a-InGaZnO (In:Ga:Zn = 1:2:1), Ga atom (with a share of the trapped electrons; neighbours O at 1.90, 1.99, 2.00 and 2.20 Å; nearest metal Zn at 2.45 Å; 2.6 Å from the defect) at interstitial H (charge -1; as a hydroxyl; nearest metals Ga at 2.5 Å, Ga at 2.6 Å, Ga at 2.6 Å, Ga at 2.6 Å and In at 2.6 Å) by LAK ΔSCF on r2SCAN geometries (remark: not checked against measurements; a learned potential made the glass; metals trap two of the electrons, and in HSE06 such forms are almost never as stable as charge +1; without the cell's charged background, about 0.2 eV higher per unit of positive charge) => core-electron binding energy shift ΔCEBE of Ga 2p from the Ga mean in the defect-free film -0.86 eV
amorphous In-Ga oxide (In:Ga = 1:5), Ga atom (neighbours O at 1.80, 1.83, 1.85 and 1.86 Å; nearest metal Ga at 2.80 Å; 2.16 Å from the defect) at an O vacancy (charge +2; the missing O was bonded to 4 Ga; nearest metals Ga at 2.2 Å, Ga at 2.2 Å, Ga at 2.5 Å, Ga at 2.7 Å and Ga at 3.5 Å) by r2SCAN ΔSCF (remark: not checked against measurements; a learned potential made the glass; without the cell's charged background, about 0.2 eV higher per unit of positive charge) => core-electron binding energy shift ΔCEBE of Ga 2p from the Ga mean in the defect-free film 0.07 eV
a-InGaZnO (In:Ga:Zn = 5:1:3), Ga atom (neighbours O at 1.90, 1.92, 1.96 and 1.99 Å; H at 1.74 Å; nearest metal In at 3.07 Å; 1.74 Å from the defect) at an O vacancy holding one H (charge +1; as H on metal; the missing O was bonded to 3 In and 1 Ga; nearest metals Ga at 1.8 Å, In at 2.2 Å, In at 2.3 Å, In at 2.3 Å and In at 3.4 Å) by HSE06 ΔSCF on r2SCAN geometries (remark: not checked against measurements; a learned potential made the glass; without the cell's charged background, about 0.2 eV higher per unit of positive charge) => core-electron binding energy shift ΔCEBE of Ga 2p from the Ga mean in the defect-free film 0.21 eV
β-Ga$_{2}$O$_{3}$($\bar{2}$01) capped with amorphous Al$_{2}$O$_{3}$, Ga atom (bonded to 1 H at 1.74 Å and 3 O at 1.79 to 1.82 Å; bonded to the added H; 0.6 Å into the β-Ga2O3 from the interface) at an O vacancy with added H (charge +1; 1.0 Å into the β-Ga2O3 from the interface) in a stack by PBEsol ΔSCF on HSE06 geometries (remark: atoms' shifts narrowly missed their lab check; one small model of the interface; the glass has partly ordered) => Ga 2p core-level shift relative to the same atom in the defect-free structure 0.71 eV, ΔE$_{B}$^initial(Ga 2p) vs. the same atom without the defect 1.02 eV, final-state component of the Ga 2p CLS vs. the same atom in the defect-free cell -0.31 eV
a-InGaZnO (In:Ga:Zn = 1:3:6), nearest metal to an H on metal at an O vacancy holding one H (charge -1; with two electrons trapped on metals) by HSE06 ΔSCF on r2SCAN geometries (remark: not checked against measurements; a learned potential made the glass; without the cell's charged background, about 0.2 eV higher per unit of positive charge; some sites may ionize in a larger cell; most sites are probably less stable than at charge +1) => average Ga 2p binding energy shift for 6 sites occupied by Ga, with respect to the Ga average in the defect-free film 0.18 eV, lowest Ga 2p chemical shift from the mean gallium binding energy in the defect-free film (6 sites where the atom is gallium) -0.25 eV, Ga 2p chemical shift with respect to the average Ga 2p binding energy in the defect-free film, highest of 6 sites where that atom is gallium 0.53 eV
amorphous In-Ga-Zn oxide (In:Ga:Zn = 5:1:6), Ga atom (neighbours O at 1.86, 1.91, 1.94, 1.95 and 2.14 Å; nearest metal Zn at 2.89 Å), defect-free, quenched sample 2 by LAK ΔSCF on r2SCAN geometries (remark: not checked against measurements; a learned potential made the glass) => core-electron binding energy shift ΔCEBE of Ga 2p from the Ga mean in the defect-free film 0.11 eV
low-density non-crystalline InGaZnO$_{4}$ (mass density 4.75 g/cm³), Ga atom (neighbours O at 1.80, 1.89 and 1.99 Å; H at 1.59 Å; nearest metal Zn at 3.20 Å; 1.59 Å from the defect) at an O vacancy holding one H (charge -1; as H on metal; the missing O was bonded to 2 In, 1 Ga and 1 Zn; nearest metals Ga at 1.7 Å, Zn at 2.6 Å, In at 2.6 Å, In at 3.0 Å and Zn at 3.4 Å) by HSE06 ΔSCF on r2SCAN geometries (remark: not checked against measurements; a learned potential made the glass; it may ionize in a larger cell; metals trap two of the electrons, and in HSE06 such forms are almost never as stable as charge +1; includes a lasting rearrangement of the glass; without the cell's charged background, about 0.2 eV higher per unit of positive charge) => core-electron binding energy shift ΔCEBE of Ga 2p from the Ga mean in the defect-free film -0.29 eV
amorphous indium gallium oxide with an atomic In:Ga ratio of 3:1, Ga atom (neighbours O at 1.80, 1.85, 1.88 and 1.89 Å; nearest metal In at 2.96 Å; 2.99 Å from the defect) at an O vacancy (charge +2; the missing O was bonded to 2 In and 1 Ga; nearest metals In at 2.4 Å, In at 2.5 Å, Ga at 3.0 Å, In at 3.2 Å and Ga at 3.4 Å) by LAK ΔSCF on r2SCAN geometries (remark: not checked against measurements; a learned potential made the glass; without the cell's charged background, about 0.2 eV higher per unit of positive charge) => core-electron binding energy shift ΔCEBE of Ga 2p from the Ga mean in the defect-free film 0.19 eV